First-principles data

Task: estimate the r²SCAN+rVV10 result for the reaction BuSH → SBu* + H* (by S-H scission, on the surface's metal atoms; BuSH = butanethiol) on Mo(110), with half a layer of O in threefold hollows (2×1) (1.12 nm² cell) (remark: not checked against measurements).
Answer: ΔE_rxn (separated reactants → adsorbed products, surface annealed) -2.52 eV

Task: estimate the rev-vdW-DF2 result for RuOF* dissociation to RuF* + O* at the (0001) surface of ruthenium (remark: this method puts whole depositions too far uphill).
Answer: reaction energy relative to isolated adsorbed species, without coadsorbate interactions -0.80 eV

Task: estimate the r²SCAN+rVV10 result for the reaction [C4H9O3P]H* + Ru(EtCp)(dmpd) → [C4H9O3P]Ru(EtCp)* + Hdmpd (Ru(EtCp)(dmpd) = (2,4-dimethylpentadienyl)(ethylcyclopentadienyl)ruthenium) at a full inhibitor layer of butylphosphonic acid (bound by BuPO3H2 + OH* → PC4H10O3* + H2O; 3.4 per nm²), less one molecule per cell, on OH-terminated amorphous SiO2 (4.1 OH nm⁻²) (in-plane cell area 1.45 nm²) (remark: not checked against measurements; one patch of a glass that a learned potential made; the slab has a lower form).
Answer: reaction energy to the adsorbed products, relative to the separated reactants -1.12 eV and overall reaction energy, separated reactants to separated products 0.80 eV